BLYP gives Ir3 Mo4 Rh1 (space group #139) (remark: doubtful: it includes the strain energy of another functional's geometry) a mixing energy relative to MoIr and MoRh in the P4/mmm structure of -4.532 meV/atom.